DFT results

DFT (r2SCAN) gives lanthanum incorporated on the calcium sublattice in tetragonal CaSi2 (1 out of 10) a substitutional energy of -0.98 eV.
rMS-RPBEl gives the (010) surface of Ti2TaMo6 [C2/m] (6.6 Å film) (remark: doubtful: it includes the strain energy of another functional's geometry) a specific surface energy of 2.94 J/m^2.
BLYP gives a neutral zinc monovacancy in ordered Mg0.4Cd0.2Zn0.4O [C2] (supercell of 30 atoms) a total magnetic moment per cell of 2 Bohr magnetons and a largest local magnetic moment (spin contribution) of 0.358 Bohr magnetons.
DFT-PBEsol predicts that BiRh6Mg5 [Cmmm] (remark: without LO-TO splitting) has a maximum zone-center phonon frequency (no LO-TO splitting) of 329 cm-1.